DFT results

BaSnHf$_2$O$_6$ in P4/mmm, #123 by MACE-MPA-0 (machine-learned potential) => lowest optical phonon at the zone centre (negative if imaginary) -130.6 cm⁻¹
zinc sulfide in P6$_3$/mmc, #194 by r2SCAN+D3(BJ) => energy relative to the P63mc (form 1) structure 307.2 meV/atom
Sb$_2$GaAlN$_4$ in P3m1, #156 by MACE-MPA-0 (machine-learned potential) => volume 15.4 Å³/atom
W2Mo2Se7Te in Pm, +2% biaxial strain in the (001) plane by PBE+D3(BJ) => energy relative to the unstrained cell 10.25 meV/atom, mean in-plane stress, positive in tension 3.995 GPa
VTi3Si2Ge2 in Pm, -1.2% biaxial strain in the (010) plane by SevenNet-0 (machine-learned potential) => energy relative to the unstrained cell 1.907 meV/atom, mean in-plane stress, positive in tension -1.740 GPa
GaAlAsSb in R3m, #160, +1% biaxial strain in the (0001) plane by DFT-PBE => calculated smallest direct gap 0.239 eV
Zn$_2$SSe in P3m1, #156, +4.5% biaxial strain in the (0001) plane, other dimensions held by DFT-PBEsol => energy relative to the unstrained cell 38.63 meV/atom, mean in-plane stress, positive in tension 6.183 GPa
Sb$_6$TeSe$_5$ in P3m1, #156, on the lattice of Bi6TeSe5 by PBE+D3(BJ) => mean distance to the nearest neighbour 2.924 Å, mean distance from the Sb site to its first shell of neighbours 3.003 Å